DFT results

Q: What does HSE06+D3(BJ) give for C3H6Cl6Si3 (P-1) (at 2 GPa)?
A: The calculated VBM–CBM gap is 6.5 eV.

Task: estimate the r2SCAN result for BaIrGeO6 (P312) (+2% biaxial strain in the (0001) plane).
Answer: calculated VBM–CBM gap 0.0 eV

Q: What does HSEsol give for Y3Pd2In3 (P-62m) (-2.4% biaxial strain in the (0001) plane, other dimensions held)?
A: The calculated VBM–CBM gap is 0.0 eV.

Q: What does HISS+SOC give for YGaSnSi (P4/mmm)?
A: The calculated VBM–CBM gap is 0.0 eV.

Q: What does HSE06 give for In3GaP4O16 (C2, #5)?
A: The calculated VBM–CBM gap is 4.6 eV.

Q: What does r2SCAN give for BaAg2 (Cmmm, #65)?
A: The calculated VBM–CBM gap is 0.0 eV.

Task: estimate the HSE06 result for Cs2CeI6 (P-3m1, #164).
Answer: calculated VBM–CBM gap 1.9 eV

Q: What does HSE06 give for MnSe2 (P-3m1, #164) (spiral order, spins rotating in 120° steps)?
A: The calculated VBM–CBM gap is 0.0 eV.

Task: estimate the PBEsol result for ZnLuAlS4 (I-4, #82).
Answer: calculated VBM–CBM gap 2.7 eV

Q: What does PBEsol give for Hf4MnGa (P4/mcc)?
A: The calculated VBM–CBM gap is 0.0 eV.

Q: What does rVV10 give for VNi2Te6 (C2/m, #12)?
A: The calculated VBM–CBM gap is 0.0 eV.

Task: estimate the HSE06 result for SrYAuSe3 (Cmcm, #63).
Answer: calculated VBM–CBM gap 2.0 eV